Calculated properties

Q: What does DFT (r2SCAN) give for O6TaTeTl [P312]?
A: The phonon thermal conductivity κph in the direction where it is highest, from the Boltzmann equation with r2SCAN at 300 K is 2.99 W m-1 K-1 and the r2SCAN isotope effect P = (κ_pure − κ_nat)/κ_nat on the lattice thermal conductivity at 300 K is 0.31 %.

Task: estimate the rev-vdW-DF2 result for BiCY3 [Cmmm].
Answer: formation energy -0.65 eV per atom

Task: estimate the hybrid DFT (HSE06) result for As4Ga4SZn [R3m].
Answer: formation energy -0.53 eV per atom

Task: estimate the DFT (r2SCAN) result for As2Ba3P [P-62m].
Answer: volume 35.3 A^3/atom

Q: What does DFT (r2SCAN) give for Sr2Ga2S5 (strontium gallium sulfide) [Pbca]?
A: The calculated density is 3.71 g/cm³, the energy relative to competing phases is 7 meV per atom and the cohesive energy per atom is 4.28 eV per atom.

Q: What does AMSET without the carriers' screening of phonons (r²SCAN's bands fitted to HSE06's, with spin-orbit coupling) give for α-zinc orthovanadate?
A: The electron mobility at 900 K (AMSET) is 0.0 cm2/V·s, the peak n-type thermoelectric power factor S²σ at 900 K from AMSET is 1.4 μW/(cm K²), the thermoelectric power from AMSET for 10¹⁹ electrons/cm³ at 900 K is -613 uV/K, the maximum n-type thermoelectric figure of merit at 900 K for an assumed κL is 0.13, the AMSET electron mobility along the second-best axis at 900 K is 0.0 cm2/V·s and the Fröhlich scattering rate for electrons in the pristine material at 900 K is 955.4 per ps.

Q: What does Boltzmann transport at a constant relaxation time (r²SCAN's bands fitted to HSE06's, with spin-orbit coupling) give for BiSb3Te6 [R3m] (temperature: 600, bands: hse06, doping: 19)?
A: The CRTA Seebeck coefficient α at 600 K for 10¹⁹ cm⁻³ electron doping is 20 uV/K, the electron conductivity effective mass at 600 K and a carrier concentration of 10¹⁹ cm⁻³ is 0.21 m_0, the Fermi surface complexity factor at an electron concentration of 10¹⁹ cm⁻³ and 600 K is 2.7, the power factor S²σ at optimal electron doping at 600 K for a relaxation time of 10 fs is 11.7 μW/(cm K²), the peak thermoelectric power factor (PF) for electrons along the most favorable axis at 600 K with a constant relaxation time of 10 fs is 39.4 μW/(cm K²) and the peak σS² along the most favorable axis relative to σS² along the least favorable axis at equal n-type doping (600 K) is 1.7.

Q: What does r²SCAN+rVV10 give for HSeZr [Cm]?
A: The modulus of elasticity in shear is 73 GPa and the Young's modulus is 180 GPa.

Q: What does DFT (r2SCAN) give for Th2C [R-3m]?
A: The calculated density is 10.57 g/cm³ and the cohesive energy per atom is 6.76 eV per atom.

Q: What does DFT (r2SCAN) give for intermetallic Fe6Ni5Rh [Cmmm]?
A: The modulus of elasticity in shear is 73 GPa and the Young's modulus is 195 GPa.

Q: What does DFT (r2SCAN) give for K2O7Te3 [P-1]?
A: The calculated density is 4.17 g/cm³, the energy relative to competing phases is 25 meV per atom and the cohesive energy per atom is 3.73 eV per atom.

Q: What does DFT (r2SCAN) give for a (201)-oriented surface of NdIrGe (neodymium iridium germanide) [Pnma]?
A: The E_vac − EF is 3.35 eV.

Task: estimate the DFT (r2SCAN) result for In2AlN3 (indium aluminum nitride) [Cmc21].
Answer: incompressibility 162 GPa

Task: estimate the an optimally tuned hybrid (PBE-based, with a spin-orbit correction) result for Ba2N8Si5 [Pmn21].
Answer: calculated energy difference ΔEg between the smallest direct and fundamental band gaps using the optimally tuned (OT) hybrid 0.00 eV

Task: estimate the hybrid DFT (HSE06) result for SiTe (silicon monotelluride) [R3m].
Answer: calculated minimum direct energy gap 0.40 eV

Task: estimate the DFT (r2SCAN) result for Ag2CuAsS4 [I-4] (remark: without LO-TO splitting).
Answer: maximum zone-center phonon frequency (no LO-TO splitting) 350 1/cm